DFT results

crystal  space group  case  functional  density of states within about 0.4 eV of the Fermi energy [states/eV per atom]  DOS spin polarization near E_F [%]  net μ_spin per cell [μB]  maximum local spin moment [μB]
FeRh4CuGa2  P4/mmm, no. 123  neutral iron vacancy (V_Fe), 32-atom cell  DFT-PBEsol  0.764  -1.56  13  3.192